First-principles data

Within r2SCAN, Ca2Pd3Ga4Ge (No. 115) is found to have an absorption of a small sphere in water (400 to 700 nm) of 24 μm²/μm³ and an absorption of a small sphere in water (700 to 1350 nm) of 4.4 μm²/μm³.
Ag6SiO4(SeO4) (No. 141) was studied in r2SCAN, where its absorption of a small sphere in water (400 to 700 nm) equals 4.9 μm²/μm³ and its absorption of a small sphere in water (700 to 1350 nm) equals 1.3 μm²/μm³.
Within r2SCAN, Zr6O (No. 162) is found to have an absorption of a small sphere in water (400 to 700 nm) of 13 μm²/μm³ and an absorption of a small sphere in water (700 to 1350 nm) of 3.9 μm²/μm³.
Within r2SCAN, LaYAuSi3 (No. 69) is found to have an absorption of a small sphere in water (400 to 700 nm) of 14 μm²/μm³ and an absorption of a small sphere in water (700 to 1350 nm) of 5.5 μm²/μm³.
ordered Hf0.5Zr0.5Ni2Al (No. 187) was studied in r2SCAN, where its absorption of a small sphere in water (400 to 700 nm) equals 13 μm²/μm³ and its absorption of a small sphere in water (700 to 1350 nm) equals 7.6 μm²/μm³.
Os3AlSi2 (P4/mmm) was studied in r2SCAN, where its absorption of a small sphere in water (400 to 700 nm) equals 8.8 μm²/μm³ and its absorption of a small sphere in water (700 to 1350 nm) equals 16 μm²/μm³.
Within r2SCAN+rVV10, Y2ZrSb3 (No. 139) is found to have an absorption of a small sphere in water (400 to 700 nm) of 13 μm²/μm³ and an absorption of a small sphere in water (700 to 1350 nm) of 7.9 μm²/μm³.
Rh4SnSb3 (No. 6) was studied in r2SCAN, where its absorption of a small sphere in water (400 to 700 nm) equals 13 μm²/μm³ and its absorption of a small sphere in water (700 to 1350 nm) equals 3.8 μm²/μm³.
Within r2SCAN, Sc5Ir4Pt (No. 123) is found to have an absorption of a small sphere in water (400 to 700 nm) of 24 μm²/μm³ and an absorption of a small sphere in water (700 to 1350 nm) of 3.6 μm²/μm³.
Within r2SCAN, Ca5Ni3 (No. 140) is found to have an absorption of a small sphere in water (400 to 700 nm) of 24 μm²/μm³ and an absorption of a small sphere in water (700 to 1350 nm) of 6.5 μm²/μm³.
Within r2SCAN, Ti2CoCu (P4/mmm) is found to have an absorption of a small sphere in water (400 to 700 nm) of 12 μm²/μm³ and an absorption of a small sphere in water (700 to 1350 nm) of 7.8 μm²/μm³.
CoNiPt (No. 44) was studied in r2SCAN, where its absorption of a small sphere in water (400 to 700 nm) equals 12 μm²/μm³ and its absorption of a small sphere in water (700 to 1350 nm) equals 3.3 μm²/μm³.